Computed values

Crystal & Space group & Theory & Result \\
\hline
barium magnesium gold silicide (Ba2MgAu6Si) & R-3m & r2SCAN & mean Ba Bader volume 28.3 Å^3; mean Mg Bader volume 6.2 Å^3; mean Au Bader volume 28.4 Å^3; mean Si Bader volume 11.5 Å^3 \\
Ag3SeF2 & Immm & r2SCAN & mean Ag Bader volume 18.0 Å^3; mean Se Bader volume 21.9 Å^3; mean F Bader volume 12.3 Å^3 \\
MnCrTi3(PO4)6 & P1 & r2SCAN+U & mean Mn Bader volume 11.8 Å^3; mean Cr Bader volume 6.9 Å^3; mean Ti Bader volume 6.7 Å^3; mean P Bader volume 2.8 Å^3; mean O Bader volume 15.7 Å^3 \\
Ti-Pd-Cu compound Ti5Pd6Cu & Immm & r2SCAN & mean Ti Bader volume 10.5 Å^3; mean Pd Bader volume 19.1 Å^3; mean Cu Bader volume 12.8 Å^3 \\
lanthanum platinum phosphide (La3Pt4P4) & Immm & r2SCAN & mean La Bader volume 20.4 Å^3; mean Pt Bader volume 21.1 Å^3; mean P Bader volume 17.6 Å^3 \\
ordered CaGa0.8Al0.2 & P4/mmm & r2SCAN & mean Ca Bader volume 14.8 Å^3; mean Ga Bader volume 33.9 Å^3; mean Al Bader volume 35.4 Å^3 \\
Mg3Au13 & P4mm & r2SCAN & mean Mg Bader volume 5.6 Å^3; mean Au Bader volume 20.0 Å^3 \\
Co-Al compound CoAl2 & P-62m & r2SCAN & mean Co Bader volume 24.1 Å^3; mean Al Bader volume 7.1 Å^3 \\
Ba-Pt-Zn-Ga compound BaPtZn2Ga & Imm2 & r2SCAN & mean Ba Bader volume 25.2 Å^3; mean Pt Bader volume 27.3 Å^3; mean Zn Bader volume 18.2 Å^3; mean Ga Bader volume 18.8 Å^3 \\
Ba-Cu-Ga-Al compound Ba2Cu6GaAl & R-3m & r2SCAN & mean Ba Bader volume 27.3 Å^3; mean Cu Bader volume 19.2 Å^3; mean Ga Bader volume 21.6 Å^3; mean Al Bader volume 10.3 Å^3 \\
barium americium tantalum oxide (Ba3AmTa2O9) & P-3m1 & r2SCAN & mean Ba Bader volume 23.3 Å^3; mean Am Bader volume 17.7 Å^3; mean Ta Bader volume 9.2 Å^3; mean O Bader volume 13.8 Å^3 \\
olivine-type LiScSiO4 & - & r2SCAN & mean Li Bader volume 3.2 Å^3; mean Sc Bader volume 8.5 Å^3; mean Si Bader volume 2.8 Å^3; mean O Bader volume 15.1 Å^3 \\
nickel rhodium germanide (Ni5RhGe2) & Pbam & r2SCAN & mean Ni Bader volume 10.7 Å^3; mean Rh Bader volume 14.7 Å^3; mean Ge Bader volume 12.3 Å^3 \\
Ba3SrY8Cu4O20 & Pm & r2SCAN+U & mean Ba Bader volume 22.7 Å^3; mean Sr Bader volume 17.7 Å^3; mean Y Bader volume 12.0 Å^3; mean Cu Bader volume 9.8 Å^3; mean O Bader volume 13.4 Å^3 \\
C9H13NO2S & P21 & r2SCAN+rVV10 & mean C Bader volume 10.2 Å^3; mean H Bader volume 6.1 Å^3; mean O Bader volume 19.1 Å^3; mean N Bader volume 14.7 Å^3; mean S Bader volume 5.7 Å^3 \\
US4I & P-1 & r2SCAN+rVV10 & mean U Bader volume 18.1 Å^3; mean S Bader volume 25.3 Å^3; mean I Bader volume 38.5 Å^3 \\